Calculations on a Zn atom (neighbours O at 1.94, 1.97, 2.08 and 2.22 Å; H at 1.75 Å; nearest metal Zn at 2.81 Å; 1.75 Å from the defect) at interstitial H (charge -1; as H on metal; nearest metals Zn at 1.8 Å, In at 2.0 Å, In at 2.1 Å, Zn at 2.9 Å and Zn at 2.9 Å) in amorphous InZnO_x (In/Zn = 1/2) with LAK ΔSCF on r²SCAN geometries (remark: not checked against measurements; a learned potential made the glass; usually not the lowest form at this charge; includes a lasting rearrangement of the glass; without the cell's charged background, about 0.2 eV higher per unit of positive charge) yield a core-level Zn 2p binding-energy shift (relative to its element's mean in the defect-free film) of 0.00 eV.